Simulation summary

Compound, Space group, Method, Result, measured
orthorhombic Ge2P4Si, Pnma, r2SCAN+rVV10, E_form -0.03 eV atom⁻¹, -
Cu2Sb-type AlGeMn, -, DFT-r2SCAN, magnetization M 0.80 Bohr magnetons per atom, "saturation moment per atom = 0.567 μB (Cu2Sb type, spontaneous moment)"
LiHfMnH6, F-43m, DFT-r2SCAN, E_form -0.42 eV atom⁻¹, -
trigonal H2Hf2MgN8Ta4, P-3m1, DFT-r2SCAN, magnetization M 0.00 Bohr magnetons per atom, -